First-principles data

Within SevenNet-0 (machine-learned potential), La6RhCo in R-3 is found to have an enthalpy of formation of -0.24 eV per atom. The (110) surface of MoGaO3 in C2/c (13.4 Å film) was studied in HISS (remark: not the ground state), where its CBM depth below vacuum equals 3.04 eV. Within HSE06, the (010) surface of NbPdSi in Pnma (7.5 Å film) is found to have a work function of 4.33 eV. Within WC, Nb-site Sb (Sb_{Nb}) in cubic Laves phase NbCo2 (1 in 8) is found to have a near-Fermi-level density of states (DOS, window half-width ≈ 0.4 eV) of 1.481 states/eV per atom. Ta-site W (W_{Ta}) (next to 12 Co and 4 Ta) in TiTa3Co8 in P-4m2 (1 in 6) was studied in PBEsol, where its substitution energy equals 0.74 eV. Within r2SCAN+rVV10, a freestanding sheet of W3Mo2S6Se4 in Cm (2 layers) is found to have a CBM depth below vacuum of 4.02 eV. A freestanding sheet of Zr2TiSe6 was studied in LDA, where its ionisation energy equals 5.64 eV. Sc3Zn2Ga in P4/mmm was studied in r2SCAN, where its enthalpy of formation equals -0.51 eV per atom.